Computed values

Calculations on V5Se2S2 [C2/m] with r²SCAN yield a plasma frequency of 0.47 eV, a rms Fermi velocity of 1.73 ×10⁵ m/s, a resistivity times mean free path of 445 ×10⁻¹⁶ Ω m², a lowest plasma frequency of 0.06 eV, a highest plasma frequency of 0.81 eV and a resistivity times mean free path along best axis of 158 ×10⁻¹⁶ Ω m².
With r²SCAN, we obtain for Ta4Ru2N [Fd-3m] a volume of 14.9 Å³ per atom.
With r²SCAN, we obtain for Ti5CoGa4 [P4/mmm] (remark: metallic, and in good metals electrons carry most of the heat) a bulk over shear modulus of 1.85, a longitudinal sound speed of 5.91 km/s, a transverse sound speed of 3.31 km/s, a mean sound speed of 3.69 km/s, a Debye temperature of 445 K and a minimum lattice thermal conductivity of 1.1 W/(m K).
With r²SCAN, we obtain for K3NaW2O8 [C2/c] a mean Bader basin volume (K) of 19.5 Å³, a mean Bader basin volume (Na) of 8.4 Å³, a mean Bader basin volume (W) of 11.6 Å³ and a mean Bader basin volume (O) of 18.6 Å³.
Calculations on EuNi2Cu3 [P6/mmm] with r²SCAN yield a resistivity times mean free path along worst axis of 14.1 ×10⁻¹⁶ Ω m² and a spin polarisation of current of -31 %.
Calculations on LaAg3 [Cmcm] with r²SCAN yield a resistivity times mean free path along worst axis of 35.2 ×10⁻¹⁶ Ω m².
Calculations on Nd2GeCl2 [P-3m1] with r2SCAN+rVV10 yield a volume of 28.3 Å³ per atom.
With r²SCAN, we obtain for CrMn5Co2 [I4/mmm] a colour CIELAB (L*) of 78, a colour CIELAB (a*) of 0.00, a colour CIELAB (b*) of -2 and a colour CIELAB (C*) of 2.